Computed values

## YLiO2 in P6_3/mmc
LDA results
remark: doubtful: it includes the strain energy of another functional's geometry
ΔEf: -3.1 eV per atom

## orthorhombic BaTiO3
MACE-MPA-0 (machine-learned potential) results
ΔEf: -3.2 eV per atom
measured: BaTiO3 (P4mm): formation enthalpy = -394.8 kcal/mol

## BiPTe in Pnma
r²SCAN results
ΔEf: 0.1 eV per atom

## LaAu4In3 in P4/mmm
WC results
remark: doubtful: it includes the strain energy of another functional's geometry
ΔEf: -0.3 eV per atom

## YInPb2O7 in Imma
BLYP results
remark: doubtful: it includes the strain energy of another functional's geometry
ΔEf: -1.5 eV per atom

## Ti2FePtNi4Pd4 in P1
PET-OMat-S (machine-learned potential) results
ΔEf: -0.4 eV per atom

## In4P2BiSb in Pm, Pm-ordered, unlike-pair fraction 50%
r²SCAN results
ΔEf: -0.2 eV per atom

## MnPtFe4 in Cmmm
GGA-PBEsol results
ΔEf: 0.0 eV per atom

## HgZn4S4Te in Imm2
HSE results
ΔEf: -0.7 eV per atom

## ZrTaN2 in Pmma
TM results
ΔEf: -1.5 eV per atom

## Ta4TiC5 in R-3m
GGA-PBEsol results
ΔEf: -0.8 eV per atom

## ordered TiSe1.75Te0.25 in P3m1
HSE06+D3(BJ) results
ΔEf: -1.2 eV per atom

## MnRhTe in F-43m
SOGGA results
ΔEf: -0.2 eV per atom

## B4P3Bi in I-42m
PET-OMAD-S (machine-learned potential) results
ΔEf: 0.0 eV per atom

## Mg2CrN3 in C2/c
HSE results
ΔEf: -0.6 eV per atom

## GaAl3N3Sb in Cm
GGA-PBEsol results
ΔEf: -0.6 eV per atom